Relaxed structures from a DFT study of interstitial Ni in GaAlAs2 (P-4m2)

They can include metastable forms and reference structures, such as a clean host or a free molecule. Learned potentials proposed many of the starting structures, and made any amorphous part.

A periodic cell (Al12As24Ga12Ni), relaxed in DD-RSH-CAM:
49
Lattice="-4.0142 -8.0284 -5.6691 4.0142 -8.0284 5.6691 -8.0284 4.0142 5.6691" pbc="T T T"
Al -2.009 -10.034 -2.817
Al -6.041 -6.012 -2.829
Al -2.004 -6.014 -2.819
As -1.997 -12.036 -1.409
As -5.991 -8.007 -1.428
As -2.007 -8.023 -1.419
As -6.034 -4.008 -1.424
As -2.021 -4.003 -1.425
Ga 0.001 -16.039 0.008
Ga -3.992 -12.034 0.024
Ga 0.01 -12.043 0.019
Ga -4.001 -8.018 0.017
Ga -0.008 -8.024 0.011
Ga -8.025 -4.007 0.026
Ga -4.029 -4.003 -0.001
Ga -0.019 -4.006 0.008
As -0.003 -14.046 1.45
As -4.015 -10.024 1.445
As -0.001 -10.029 1.433
As -8.026 -6.014 1.45
As -4.027 -6.005 1.435
As -0.024 -6.014 1.435
As -8.023 -2.001 1.447
As -4.018 -2.003 1.427
As 0.016 -1.996 1.417
Al -2.005 -10.027 2.847
Al 2.002 -10.02 2.845
Al -2.036 -6.018 2.837
Al -1.991 -1.997 2.804
Al -6.014 -10.021 2.87
Al -6.022 -6.025 2.854
Al 1.959 -6.012 2.86
Al -6.008 -2.002 2.857
As -2.008 -8.02 4.247
As -6.037 -4.017 4.248
As -1.955 -4.022 4.232
As -6.047 0.014 4.244
As -6.01 -12.031 4.262
As -6.004 -8.018 4.271
As 1.996 -8.02 4.255
Ni -2.93 -2.013 5.083
Ga -3.999 -8.024 5.694
Ga -0.008 -8.025 5.68
Ga -4.051 -4.038 5.692
Ga -4.07 0.03 5.699
As -4.007 -6.018 7.118
As -0.005 -6.019 7.108
As -4.037 -2 7.195
Al -2.003 -6.001 8.524

A periodic cell (Al12As24Ga12Ni, charge -1, net moment 1 μB), relaxed in DD-RSH-CAM:
49
Lattice="-4.0142 -8.0284 -5.6691 4.0142 -8.0284 5.6691 -8.0284 4.0142 5.6691" pbc="T T T"
Al -2.123 -10.103 -2.859
Al -6.092 -6.012 -2.877
Al -2.138 -5.962 -2.856
As -6.067 -8.035 -1.48
As -5.956 -4.003 -1.492
As -2.048 -12.081 -1.45
As -2.09 -8.037 -1.361
As -2.023 -3.984 -1.449
Ga -7.99 -3.99 -0.193
Ga -0.061 -12.009 -0.024
Ga -4.112 -8.027 0.023
Ga -0.056 -8.024 0.02
Ga -0.047 -4.061 -0.019
Ga -4 -4.002 -0.002
Ga -11.122 -4.032 0.681
As -0.101 -13.957 1.415
As -4.058 -10.047 1.405
As -0.006 -10.03 1.408
As -8.031 -6.097 1.355
As -4.048 -6.009 1.421
As -0.01 -6.025 1.428
As -0.104 -2.136 1.439
As -4.057 -1.983 1.388
As -8.055 -1.907 1.369
Ni -9.036 -4.014 2.08
Al -6.082 -10.039 2.769
Al -2.024 -10.017 2.783
Al -6.066 -6.029 2.802
Al -2.026 -6.025 2.81
Al -6.063 -1.981 2.778
Al -2.076 -2.045 2.819
Al 1.958 -9.939 2.89
Al 1.965 -6.13 2.896
As -6.018 -12.043 4.117
As -6.087 -8.04 4.192
As -2.01 -8.03 4.206
As -6.105 -4.002 4.188
As -2.073 -4.032 4.239
As -6.092 0.017 4.188
As 2.216 -8.039 4.361
Ga -4.058 -7.97 5.572
Ga 0.093 -8.038 5.551
Ga -4.081 -0.057 5.58
Ga -4.088 -4.023 5.655
Ga -0.039 -4.034 5.651
As -0.055 -6.062 7.042
As -4.105 -6.029 7.068
As -4.098 -2.009 7.065
Al -2.062 -6.02 8.42

A periodic cell (Al12As24Ga12Ni, charge -2), relaxed in DD-RSH-CAM with forces of up to 0.13 eV/Å left:
49
Lattice="-4.0142 -8.0284 -5.6691 4.0142 -8.0284 5.6691 -8.0284 4.0142 5.6691" pbc="T T T"
Al -2.107 -10.029 -2.918
Al -6.104 -5.997 -2.859
Al -2.13 -6.036 -2.913
As -2.054 -12.037 -1.489
As -6.053 -8.03 -1.468
As -2.047 -4.031 -1.481
As -2.034 -8.035 -1.397
As -6.022 -3.999 -1.445
Ga -8.068 -3.989 -0.108
Ga -0.084 -12.009 -0.041
Ga -4.045 -8.023 -0.011
Ga -0.042 -8.028 0.028
Ga -0.073 -4.067 -0.041
Ga -4.015 -4.005 -0.013
Ga -11.114 -4.027 0.674
As -0.139 -13.949 1.401
As -4.051 -10.038 1.391
As -0.011 -10.041 1.412
As -8.005 -6.07 1.414
As -4.035 -6.014 1.417
As -0.002 -6.019 1.426
As -0.124 -2.145 1.414
As -4.053 -1.986 1.39
As -8.033 -1.929 1.435
Ni -9.149 -4.017 1.963
Al -6.075 -10.034 2.755
Al -2.032 -10.031 2.796
Al -6.035 -6.035 2.83
Al -2.02 -6.022 2.811
Al -6.039 -1.981 2.813
Al -2.07 -2.038 2.82
Al 1.952 -9.96 2.895
Al 1.972 -6.113 2.897
As -6.028 -12.039 4.081
As -6.072 -8.054 4.213
As -2.018 -8.032 4.213
As -6.072 -4.007 4.214
As -2.066 -4.029 4.245
As -6.07 0.03 4.21
As 2.204 -8.04 4.346
Ga 0.09 -8.04 5.549
Ga -4.055 -8.027 5.618
Ga -0.022 -4.031 5.644
Ga -4.062 0.002 5.624
Ga -4.073 -4.027 5.673
As -0.057 -6.062 7.038
As -4.109 -6.045 7.071
As -4.091 -1.996 7.062
Al -2.067 -6.023 8.415

A periodic cell (Al12As24Ga12Ni, charge +4), relaxed in DD-RSH-CAM with forces of up to 0.14 eV/Å left:
49
Lattice="-4.0142 -8.0284 -5.6691 4.0142 -8.0284 5.6691 -8.0284 4.0142 5.6691" pbc="T T T"
Ni -3.973 -8.058 -2.885
Al -6.065 -5.955 -2.842
As -2.002 -12.079 -1.435
As -5.997 -8.031 -1.428
As -1.971 -8.039 -1.421
As -6.004 -3.989 -1.408
As -2.006 -3.983 -1.418
Ga -8.015 -3.995 -0.026
Ga -4.005 -4.008 -0.014
Ga -3.99 -8.028 0.064
As 0.001 -14.005 1.424
As -3.993 -10.057 1.439
As 0.009 -10.051 1.447
As -7.967 -6.014 1.402
As -3.983 -6.005 1.434
As 0.016 -6.041 1.427
As 0.026 -2.05 1.405
As -8 -1.999 1.416
As -4.006 -1.997 1.413
Al -6.004 -10.036 2.804
Al -1.996 -10.026 2.824
Al -9.942 -6.09 2.799
Al -5.982 -6.039 2.812
Al -1.984 -6.032 2.813
Al -2.039 -2.069 2.81
Al -6.003 -2.005 2.804
Al -9.961 -1.949 2.824
As -5.99 -12.034 4.233
As -5.983 -8.043 4.235
As -1.986 -8.025 4.243
As 2.003 -8.025 4.226
As -5.994 -4.023 4.206
As -1.98 -4.04 4.243
As -5.992 0.019 4.205
Ga -3.983 -8.022 5.639
Ga 0.014 -8.018 5.639
Ga -8.002 -7.946 5.577
Ga -3.996 -4.032 5.622
Ga 0.015 -4.011 5.643
Ga -8.001 -0.103 5.582
Ga -7.91 -4.042 5.689
Ga -4.072 -0.011 5.687
As -4.001 -6.022 7.083
As 0.004 -6.018 7.085
As -3.978 -2.034 7.073
Al -5.989 -6.012 8.47
Al -2.001 -5.995 8.462
Al -5.984 -2.021 8.454
Ga -4.001 -4.009 11.23

A periodic cell (Al12As24Ga12Ni, charge +3, net moment 1 μB), relaxed in DD-RSH-CAM with forces of up to 0.19 eV/Å left:
49
Lattice="-4.0142 -8.0284 -5.6691 4.0142 -8.0284 5.6691 -8.0284 4.0142 5.6691" pbc="T T T"
Ni -4.038 -8.033 -2.894
Al -6.063 -5.944 -2.86
As -2.01 -12.051 -1.453
As -2.008 -3.97 -1.455
As -6.048 -8.005 -1.418
As -1.948 -8.011 -1.437
As -5.997 -3.971 -1.442
Ga -4.004 -12.022 -0.03
Ga -7.999 -3.987 -0.04
Ga -4 -3.992 -0.03
Ga -3.97 -8.011 0.056
As 0.02 -13.97 1.378
As -3.994 -10.037 1.42
As 0.013 -10.016 1.432
As -7.975 -5.985 1.402
As -3.989 -5.982 1.412
As 0.013 -6.013 1.429
As 0.029 -2.053 1.365
As -7.988 -1.985 1.39
As -4.006 -1.984 1.39
Al -6.003 -10.014 2.801
Al -1.996 -10.002 2.815
Al -9.955 -6.055 2.802
Al -5.985 -6.016 2.811
Al -1.996 -6.013 2.814
Al -5.997 -1.994 2.796
Al -2.047 -2.043 2.811
Al -9.956 -1.94 2.8
As -5.972 -12.019 4.205
As -5.981 -8.02 4.217
As -1.986 -8.006 4.225
As 2.009 -8.008 4.211
As -5.981 -4 4.197
As -1.987 -4.017 4.227
As -5.994 0.03 4.185
Ga -3.983 -8.001 5.638
Ga 0.014 -8.008 5.628
Ga -8.006 -7.894 5.554
Ga -3.99 -4.01 5.632
Ga -8.007 -0.109 5.552
Ga -7.89 -4.002 5.698
Ga -4.101 0.013 5.717
As -3.99 -6.004 7.071
As 0.006 -6.001 7.056
As -3.984 -2.012 7.072
Al -5.982 -5.989 8.461
Al -1.988 -5.985 8.456
Al -5.985 -2.001 8.461
Ga -3.983 -3.988 11.213

A periodic cell (Al12As24Ga12Ni, charge +4, net moment 2 μB), relaxed in DD-RSH-CAM with forces of up to 0.10 eV/Å left:
49
Lattice="-4.0142 -8.0284 -5.6691 4.0142 -8.0284 5.6691 -8.0284 4.0142 5.6691" pbc="T T T"
Ni -4.004 -8.076 -2.888
Al -6.066 -5.979 -2.87
As -2.002 -12.09 -1.442
As -6.041 -8.047 -1.419
As -1.945 -8.048 -1.422
As -5.999 -4.012 -1.431
As -2.01 -4.014 -1.438
Ga -8.004 -4.021 -0.044
Ga -4.002 -4.034 -0.033
Ga -3.978 -8.049 0.051
As 0.012 -14.015 1.383
As -3.996 -10.077 1.426
As 0.013 -10.066 1.434
As -7.979 -6.027 1.4
As -3.987 -6.023 1.421
As 0.018 -6.048 1.427
As 0.026 -2.091 1.371
As -7.993 -2.022 1.402
As -4.008 -2.023 1.396
Al -6.003 -10.055 2.795
Al -1.997 -10.045 2.807
Al -9.953 -6.099 2.797
Al -5.987 -6.054 2.799
Al -1.991 -6.051 2.804
Al -2.047 -2.09 2.8
Al -9.962 -1.971 2.796
Al -5.996 -2.034 2.79
As -5.978 -12.058 4.213
As -5.975 -8.056 4.219
As 2.002 -8.052 4.212
As -1.988 -8.046 4.229
As -1.98 -4.058 4.236
As -5.988 -4.041 4.204
As -5.988 -0.015 4.197
Ga -8.003 -0.142 5.547
Ga -3.981 -8.041 5.632
Ga 0.013 -8.046 5.622
Ga -7.995 -7.944 5.551
Ga -3.99 -4.051 5.615
Ga 0.017 -4.035 5.633
Ga -7.898 -4.046 5.695
Ga -4.082 -0.033 5.703
As -3.998 -6.04 7.076
As -0.004 -6.043 7.069
As -3.986 -2.058 7.076
Al -5.985 -6.039 8.458
Al -1.999 -6.027 8.454
Al -5.985 -2.039 8.457
Ga -3.992 -4.031 11.201

A periodic cell (Al12As24Ga12Ni, charge +2, net moment 2 μB), relaxed in HSE06:
49
Lattice="-4.0142 -8.0284 -5.6691 4.0142 -8.0284 5.6691 -8.0284 4.0142 5.6691" pbc="T T T"
Al -2.021 -10.035 -2.832
Al -6.054 -6.02 -2.802
Al -2.02 -6.026 -2.827
As -2.069 -12.026 -1.4
As -6.051 -8.025 -1.406
As -2.061 -8.033 -1.423
As -6.045 -4.014 -1.4
As -2.052 -4.029 -1.407
Ga -8.045 -8.024 0.023
Ga -4.051 -8.025 0.015
Ga -8.051 -4.021 0.011
Ga -4.051 -4.008 0.022
Ga -11.977 -4.017 0.055
As -4.051 -10.031 1.425
As -0.022 -10.044 1.434
As -8.058 -6.019 1.43
As -4.056 -6.021 1.425
As -0.037 -6.007 1.433
As -8.047 -2.019 1.434
As -4.041 -2.018 1.445
As -0.033 -14.036 1.452
As -0.04 -2.022 1.459
Al -2.072 -10.079 2.838
Al -6.048 -10.041 2.841
Al -6.059 -6.006 2.831
Al -2.081 -5.971 2.842
Al 2.01 -5.976 2.841
Al -6.048 -2.004 2.844
Ni -0.028 -8.025 2.868
Al -2.051 -2.002 2.868
As -6.03 -12.043 4.246
As -6.055 -8.018 4.235
As -6.04 -4.011 4.249
As -2.058 -8.025 4.283
As 2.003 -8.025 4.296
As -2.044 -4.007 4.275
As -6.026 -0.007 4.255
Ga -8.063 -8.1 5.608
Ga -8.063 -4.014 5.59
Ga -8.047 0.075 5.608
Ga -4.122 -8.035 5.724
Ga -4.052 -4 5.685
Ga -0.05 -4.021 5.698
Ga -0.029 -8.025 5.764
As -4.025 -6.011 7.097
As -0.023 -6.009 7.125
As -4.039 -2.005 7.107
Al -6.006 -6.059 8.513
Al -2.03 -6.028 8.522

A periodic cell (Al12As24Ga12Ni, charge -1, net moment 1 μB), relaxed in HSE06 with forces of up to 0.17 eV/Å left:
49
Lattice="-4.0142 -8.0284 -5.6691 4.0142 -8.0284 5.6691 -8.0284 4.0142 5.6691" pbc="T T T"
Al -2.088 -10.09 -2.855
Al -6.1 -6.017 -2.867
Al -2.096 -5.971 -2.852
As -6.073 -8.03 -1.461
As -5.991 -4.007 -1.465
As -2.02 -3.979 -1.451
As -2.045 -12.082 -1.449
As -2.035 -8.031 -1.415
Ga -8.019 -4.002 -0.137
Ga -0.063 -12.021 -0.027
Ga -4.073 -8.028 -0.028
Ga -0.034 -8.025 0.011
Ga -4.002 -4.001 -0.014
Ga -0.046 -4.045 -0.025
Ga -11.159 -4.02 0.639
As -0.081 -13.961 1.437
As -4.051 -10.038 1.384
As -0.017 -10.039 1.402
As -8.038 -6.065 1.392
As -4.042 -6.018 1.392
As -0.019 -6.019 1.417
As -0.077 -2.111 1.44
As -8.053 -1.952 1.399
As -4.056 -1.985 1.38
Ni -9.157 -4.017 1.99
Al -6.078 -10.024 2.765
Al -2.033 -10.023 2.794
Al -6.048 -6.029 2.81
Al -2.036 -6.033 2.81
Al -6.05 -2.001 2.8
Al -2.075 -2.023 2.816
Al 1.95 -9.933 2.881
Al 1.956 -6.129 2.886
As -6.012 -12.038 4.123
As -6.085 -8.043 4.21
As -2.036 -8.034 4.223
As -6.069 -4.014 4.212
As -2.059 -4.027 4.226
As -6.08 0.011 4.204
As 2.177 -8.034 4.353
Ga 0.067 -8.038 5.545
Ga -4.072 -8.008 5.606
Ga -0.034 -4.029 5.643
Ga -4.085 -0.022 5.617
Ga -4.063 -4.026 5.656
As -0.055 -6.057 7.031
As -4.098 -6.036 7.071
As -4.095 -2.008 7.063
Al -2.06 -6.031 8.43

A periodic cell (Al12As24Ga12Ni), relaxed in HSE06:
49
Lattice="-4.0142 -8.0284 -5.6691 4.0142 -8.0284 5.6691 -8.0284 4.0142 5.6691" pbc="T T T"
Al -2.028 -10.029 -2.831
Al -6.008 -6.008 -2.801
Al -2.004 -6.014 -2.819
As -1.972 -12.023 -1.421
As -6.013 -8.017 -1.402
As -2.019 -8.026 -1.419
As -6.003 -4.006 -1.393
As -2.011 -4.003 -1.418
Ga -8.027 -8.013 0.012
Ga -4.011 -8.018 0.024
Ga -0.014 -8.019 -0.002
Ga -12.015 -4.007 0.027
Ga -8.018 -4.012 0.018
Ga -3.999 -4.013 0.027
Ga -0.008 -4.008 0.006
As 0.004 -14.037 1.438
As -4.011 -10.026 1.44
As -0.014 -10.019 1.432
As -8.032 -6.016 1.443
As -4.003 -6.017 1.447
As -0.004 -6.015 1.412
As -8.028 -2.003 1.432
As -4.006 -2.003 1.441
As -0.007 -2.009 1.435
Al 1.976 -10.029 2.836
Al -6.018 -6.015 2.849
Al -6.024 -1.991 2.845
Al -6.021 -10.034 2.851
Al -2.011 -10.041 2.854
Al -1.985 -6.015 2.86
Al -2.006 -1.986 2.855
As 2.064 -8.034 4.242
As -6.037 -4.003 4.247
As -2.035 -3.997 4.249
As -6.01 -12.037 4.263
As -6.018 -8.024 4.255
As -2.029 -8.033 4.253
As -6.028 0.01 4.259
Ni 1.084 -6.027 5.089
Ga -0.043 -8.054 5.691
Ga -8.011 -8.016 5.687
Ga -4.023 -8.027 5.683
Ga -4.036 -4.002 5.676
Ga -0.059 -3.982 5.699
As -4.042 -6.011 7.095
As -4.002 -1.998 7.088
As -0.023 -6.014 7.196
Al -2.061 -6.013 8.526
Al -6.012 -1.998 8.473

A periodic cell (Al12As24Ga12Ni, charge +1, net moment 1 μB), relaxed in DD-RSH-CAM with forces of up to 0.11 eV/Å left:
49
Lattice="-4.0142 -8.0284 -5.6691 4.0142 -8.0284 5.6691 -8.0284 4.0142 5.6691" pbc="T T T"
Al -5.914 -6.015 -2.804
As -1.964 -12.024 -1.451
As -5.993 -8.017 -1.425
As -1.977 -8.01 -1.443
As -5.991 -4.006 -1.429
As -1.977 -4.01 -1.428
Ga -3.948 -12 -0.02
Ga -8.01 -8.004 -0.008
Ga -3.977 -8.011 -0.009
Ga -12.002 -4.008 -0.001
Ga -8.003 -4.011 -0.007
Ga -3.98 -4.014 -0.003
As 0.052 -14.038 1.408
As -4.004 -10.016 1.416
As 0.012 -10.016 1.412
As -8.004 -6.009 1.421
As -3.993 -6.014 1.417
As 0.044 -6.005 1.413
As -7.987 -2.009 1.418
As -3.992 -2.009 1.42
As 0.034 -1.998 1.422
Al -1.993 -10.076 2.79
Al -5.998 -10.026 2.832
Al -10.005 -5.998 2.829
Al -5.993 -6.008 2.819
Al -1.973 -6.01 2.783
Al -9.994 -1.993 2.825
Al -5.991 -1.987 2.832
Al -1.979 -1.94 2.791
Al 1.973 -10.029 2.868
As -5.992 -12.024 4.232
As -1.983 -8.051 4.194
As -6.008 -8.012 4.219
As 2.055 -8.009 4.228
As -6.01 -4.002 4.216
As -1.997 -3.967 4.195
As -5.995 0.012 4.233
Ga 0.068 -8.058 5.651
Ga -8.001 -8.014 5.664
Ga -4.03 -8.05 5.664
Ni -1.972 -6.005 5.673
Ga -8.007 -3.992 5.659
Ga -4.046 -3.962 5.671
Ga -7.996 0.015 5.665
As -4.047 -6.008 7.118
As 0.073 -6.007 7.129
As -3.981 -1.975 7.088
Al -1.991 -6.006 8.527
Al -5.99 -1.988 8.494

A periodic cell (Al12As24Ga12Ni, charge +1, atomic moments summing to 0.8 μB), relaxed in r2SCAN:
49
Lattice="-4.0142 -8.0284 -5.6691 4.0142 -8.0284 5.6691 -8.0284 4.0142 5.6691" pbc="T T T"
Al -6.041 -5.991 -2.871
Al -2.033 -10.022 -2.819
Al -2.012 -6.003 -2.833
As -1.995 -12.03 -1.419
As -5.987 -7.99 -1.399
As -2.01 -8.01 -1.428
As -6.043 -4.012 -1.422
As -2.03 -3.997 -1.43
Ga -0.01 -16.035 0.003
Ga -3.97 -12.047 0.03
Ga 0.005 -12.037 0.011
Ga -3.975 -8.005 0.03
Ga -0.024 -8.026 0.003
Ga -8.038 -3.998 0.009
Ga -4.033 -4.002 -0.019
Ga -0.037 -3.986 -0.002
As -0.005 -14.042 1.427
As -4.008 -10.025 1.429
As -0.009 -10.026 1.421
As -8.051 -6.002 1.445
As -4.045 -5.987 1.426
As -0.023 -6 1.403
As -8.036 -1.991 1.424
As -4.041 -1.99 1.391
As -0.013 -1.988 1.425
Al -2.004 -10.021 2.84
Al 1.985 -10.017 2.838
Al -6.04 -6.022 2.844
Al -2.037 -6.016 2.792
Al -6.027 -1.989 2.829
Al -2.039 -1.986 2.779
Al -5.985 -10.02 2.878
Al 1.939 -6.006 2.851
As -2.02 -7.998 4.24
As 2.002 -8.015 4.245
As -6.067 -4.003 4.229
As -6.073 0.024 4.228
As -6.028 -12.034 4.263
As -6.016 -8.009 4.267
As -1.962 -4.021 4.263
Ni -2.848 -1.995 5.171
Ga -0.011 -8.007 5.648
Ga -4.077 -4.077 5.636
Ga -4.089 0.094 5.638
Ga -4.009 -8.013 5.675
As -4.028 -6.011 7.11
As -0.019 -6.029 7.096
As -4.016 -1.991 7.175
Al -2.019 -5.989 8.509
